Computed values

compound & case & functional & remark & result \\
\hline
a shorted capacitor of tetragonal (P4mm) PbTiO3 (001) between TiN(001) electrodes & 17 cation planes thick, ending in PbO, rock-salt TiN strained to fit the film, abrupt single-domain model & r²SCAN+rVV10 & not checked against measurements & minimum principal strain of the electrode matched to the film (tensile positive) -8.1 %; major principal strain imposed on the electrode to fit the film (positive in tension) -8.1 % \\
β-Si3N4(0001) functionalized with NH2 at 6.0/nm² and NH at 6.0/nm² & band of the Si-N stretch of NH2 bonded to Si (mixed with the motion of the slab's own bonds; 3 modes per cell) at the reacting site before the step N-H* + MoCl5 → N-MoCl4* + HCl, 1.5 nm² cell & r²SCAN+rVV10 & - & mean bond distance of the stretching bonds 1.728 Å; longitudinal Cartesian force constant between the bonded atoms 20.2 eV/Å²; relative weight of the specified vibration in the band 65 % \\
amorphous HfO2 with 6.7 OH per nm² & reaction O-H* + hexyne → O-(hexyne·H)* (hexyne = 3-hexyne), 1.19 nm² cell & r²SCAN+rVV10 & one patch of a glass that a learned potential made & lower bound on ν_imag of the transition state 202 cm-1; ZPE(TS) − ZPE(separated reactants) 0.04 eV \\
electron-attachment-induced fragmentation of vapor-phase ReS2 into ReS⁻ and neutral S & - & B2GP-PLYP-D3(BJ)//ωB97X-D3(BJ) & not checked against measurements & minimum energy thermochemically required for the reaction at 0 K 3.24 eV \\
SiMe3Cl adsorbed on Si(110), with one H on each top Si atom & coverage 0.80 per nm², intact & RPBE-D3//r²SCAN+rVV10 & not checked against measurements & Ead (negative values indicate attraction to the surface) -0.31 eV \\
β-Ga2O3 (201)-TB & - & r2SCAN & may depend on the cell's size & largest cavity radius, center to nearest nucleus 2.05 Å \\
Al(CH3)3* fragmentation step giving Al(CH3)2* + CH3* on an Rh(111) slab & - & optB88-vdW//rev-vdW-DF2 & the same calculation in rev-vdW-DF2 missed its lab check & activation energy from the adsorbed reactant 0.01 eV; ETS − E(gas-phase reactant) -2.15 eV \\
cubic In2O3 & C_In defect, C2-symmetric In site, charge +1, C relaxed off the site, like an interstitial beside a vacancy, no free-carrier scattering & PBEsol (partly with r²SCAN force constants) + T-matrix and Boltzmann transport & the same calculation in r2SCAN missed its lab check on dopants that give free carriers; the defect's scattering is probably a little low; rough, as it's largely extrapolated to long waves; rough, as an atom is too loosely held to be harmonic & κ_lat(300 K) at a defect concentration of 1×10²¹ cm⁻³ 4.05 W/(m·K) \\
fluorite-type CoSi2 & vacancy-assisted diffusion of substitutional Nb on Co sites, path: the lowest for long-range travel & PBEsol & a rival form or path lies close; not checked against measurements & activation energy for migration under hydrostatic strain, volume change -1.5% 2.635 eV; activation energy for migration under hydrostatic strain, volume change +1.5% 2.445 eV; lowest migration barrier over all orientations under -2% biaxial strain in the (001) plane 2.385 eV; lowest migration barrier over all orientations under +2% biaxial strain in the (001) plane 2.346 eV; migration energy at -1% strain under uniaxial stress along [100], most favorable orientation 2.506 eV; migration energy at +1% strain under uniaxial stress along [100], most favorable orientation 2.442 eV \\
gaseous n-C5H12⁺ & doublet, cation of: pentane & ωB97X-D3(BJ) & - & zero-point vibrational energy 4.236 eV \\
ligand-exchange pathway from MoO2Br2 + Si2H6 to MoH(O)2Br + SiH3SiH2Br in the gas phase & - & ωB97X-D3(BJ) & - & length of the newly formed Mo–H bond in the first product 1.70 Å; Mayer bond index for the Mo-H bond formed in the first product 0.93; net atomic charge of Mo in the first product by Hirshfeld partitioning 0.83 e; interatomic distance R(Si-Br) of the newly created bond in the second product 2.23 Å; Si-Br Mayer BO (bond formed, product 2) 1.11; reaction-site Si charge in product 2 (Hirshfeld partitioning) 0.22 e \\
non-crystalline In–Ga–Zn oxide with [In]:[Ga]:[Zn] = 5:1:6 & O atom (bonded to 3 In and 1 Zn; 3.46 Å from the defect) at an O vacancy holding two H (charge +2; as one H on metal and a hydroxyl; the missing O was bonded to 1 In, 1 Ga and 1 Zn; nearest metals Zn at 1.7 Å, Ga at 2.0 Å, In at 2.8 Å, Zn at 3.3 Å and Zn at 3.3 Å) & r2SCAN & not checked against measurements; a learned potential made the glass; without the cell's charged background, about 0.2 eV higher per unit of positive charge; with the core hole its sign may differ & initial-state O 1s core-level shift (CLS) from the mean O binding energy in the defect-free film 0.10 eV; initial-state ΔBE(O 1s) vs. the same atom without the defect 0.03 eV \\